Task: estimate the HSE result for the (100) SrLi2GeS4 surface [I-42m] (film 16.3 angstroms in thickness).
Answer: theoretical energy gap 3.34 eV
In experiments on bulk SrLi2GeS4 (tetragonal, I-42m), the band gap is 3.75 eV.

Q: What does r²SCAN give for a neutral Al vacancy in TiWMoAl [F-43m] (32-atom cell)?
A: The density of states N(E) averaged over approximately E_F ± 0.4 eV is 0.652 states/eV per atom.

Task: estimate the TM result for a neutral Pt vacancy (10-fold site) in Ni5Pt3GeSi3 [Pm] (supercell of 24 atoms).
Answer: density of states N(E) averaged over approximately E_F ± 0.4 eV 0.271 states/eV per atom

Task: estimate the HSE06+D3 result for an isolated sheet of titanium dichloride (TiCl2) [C2/m] (1L).
Answer: electron affinity 4.19 eV

Task: estimate the HSE result for the (001) surface of Hf4TiN5 [I4/m] (8.9 Å film).
Answer: density of states N(E) averaged over approximately E_F ± 0.2 eV 0.284 states/eV per atom

Task: estimate the LDA result for a neutral Te vacancy in Mg2Al2Se3Te2 [P-3m1] (63-atom cell).
Answer: theoretical largest gap near E_F 1.074 eV and theoretical energy of the lowest unoccupied state relative to the highest occupied state 1.074 eV

Task: estimate the HISS result for Fr2GeAs2 [Ibam].
Answer: theoretical direct band gap 1.778 eV and directional harmonic mean hole mass ⟨1/m_h*⟩⁻¹ 0.918 m_0

Q: What does GGA-PBEsol give for the (001) facet of LaBi2Sb2 (lanthanum bismuth antimonide) [Cmcm] (film 9.5 angstroms in thickness) (remark: doubtful)?
A: The density of states N(E) averaged over approximately E_F ± 0.2 eV is 0.357 states/eV per atom.

Q: What does r²SCAN give for a neutral In antisite on the Ag site in intermetallic La2AgIn3 [P3m1] (supercell of 36 atoms)?
A: The mean radial shift ⟨Δr⟩ of the defect's first neighbours (negative if inward) is 0.060 Å and the largest host-atom relaxation distance is 0.093 Å.

Q: What does r²SCAN give for the (111) intermetallic Zr3Sn surface [Pm-3m] (film 15.3 angstroms in thickness)?
A: The work function Φ is 4.07 eV.

Q: What does r²SCAN give for the (001) InTeS surface [P2_1/c] (film 13.2 angstroms in thickness)?
A: The surface energy per unit area is 0.28 J/m^2.

Task: estimate the r²SCAN result for the (11-20) ordered MgSe0.25Te0.75 surface [R3m] (film 4.5 angstroms in thickness).
Answer: surface energy per unit area 0.34 J/m^2